Computed values

a free-standing (112) film of 4 cation layers cut from tetragonal (P42/nmc) ZrO2, indexed on a 3.6 × 3.6 × 5.2 Å cell, bare by r2SCAN+rVV10 (remark: not checked against measurements; the film left that phase as it relaxed, and what it became depends on the search) → average bond length d_avg in cation layer 1 from the surface (mean of both sides of the slab) 2.107 Å, average bond length d_avg in cation layer 2 from the surface (mean of both sides of the slab) 2.130 Å
TiSi2(001) (Strukturbericht C54, clean surface), surface Ti atom (bonded to H and 8 Si, and to C and Al of the adsorbate; 0.1 Å above the adsorbate-free surface's top heavy atom) beside reacted AlMe2Cl (inserted into a surface bond), at a coverage of 0.64/nm² by RPBE ΔSCF on r2SCAN+rVV10 geometries (remark: its lab check passed, but had no case like this; the thin slab distorts; the surface is metastable, as it has a lower form; its calibration, in a metal, may not carry over; other products may be lower) → Ti 2p3/2 core-electron binding energy (CEBE) from E_F on a scale anchored to one measured line 454.02 eV
Al8Mo3 in C2/m, no. 12, off-center Cl_Mo, Mo site with multiplicity 2 and Wyckoff letter a, axes chosen so that β = 101° by LAK + defect scattering theory (remark: not checked against measurements; only the initial slope, as a whole at.% may add far less; may not be converged with the cell's size) → average residual resistivity per at.% over crystal directions, dilute limit 4950 μΩ cm per at.%
IrSi in Pnma, no. 62, atomic site-swapping disorder, long-range order parameter S = 0.90, with 1 fully ordered and 0 fully disordered by GGA-PBEsol (remark: a cell changed shape, which a film might not allow) → typical Ir–Ir NN distance 2.78 Å, typical d_NN(Ir→Si) 2.38 Å, typical Si–Si NN distance 2.70 Å
polar orthorhombic (Pca21) Hf0.5Zr0.5O2 with Ti on 12.5% of the cation sites, (001) film at 0% biaxial strain, one quasi-random Hf14Zr14Ti4O64 cell, single domain, axis 1 the long one and 3 along the polarization as counted from fluorite by r2SCAN+rVV10 → frozen-ion piezoelectric constant e33 0.66 C/m2, internal-strain term of e33 -2.90 C/m2, clamped-ion elastic constant C33 442 GPa
an O vacancy near the interface of nitrided SiO2 on Si(001), 1.2 Å into the amorphous SiO2 from interface 1, total charge 0, reaction: Si-Si + H2 → Si-H + H-Si by r2SCAN meta-GGA (remark: one path at one site in one model; not checked against measurements) → E_IS − E(site⁰) − E(H2, gas) 0.02 eV, energy of the transition state with respect to the neutral site plus free H2 2.35 eV, final-state energy relative to the isolated neutral site and gas-phase H2 0.21 eV
Cl on O's site in amorphous In-Ga-Zn oxide (In:Ga:Zn = 2:2:1), at an O site originally bonded to Ga at 1.93 Å, In at 2.09 Å, Zn at 2.15 Å, In at 2.15 Å by DD-PBE0 (remark: a learned potential made the glass; not checked against measurements; one site in one model; includes a lasting rearrangement of the glass) → trap depth E_c − E_t (+/-) -0.01 eV
a-InGaZnO4, O atom (neighbours Ga at 1.89 Å (which has 4 O), Zn at 2.05 Å (3 O), In at 2.18 Å (6 O), Zn at 2.23 Å (4 O); 3.64 Å from the defect) at an O vacancy holding one H (charge +1; as H on metal; the missing O was bonded to 2 Ga and 1 Zn; nearest metals Ga at 1.8 Å, Zn at 2.0 Å, Ga at 2.8 Å, Zn at 3.2 Å and In at 3.3 Å) by r2SCAN ΔSCF (remark: not checked against measurements; a learned potential made the glass; without the cell's charged background, about 0.2 eV higher per unit of positive charge) → oxygen 1s core-level binding energy minus its mean value in the film without defects 0.35 eV